PET-OMat-S+D3(BJ) (machine-learned potential) run on CuScBaSe3 [P21/m, #11] finished: VRH shear modulus G = 31.89 GPa, Hill Young's modulus E_H = 79.54 GPa, Voigt-Reuss-Hill Poisson ratio ν_VRH = 0.247, polycrystalline longitudinal sound velocity = 4.156 km/s, v_t (polycrystal) = 2.409 km/s, elastic-constant Debye temperature T_D = 274.8 K
HSE06 run on GaInNAs (11-20) surface [R3m, #160], thickness t = 9.3 Å finished: E_vac − E_VBM = 4.9 eV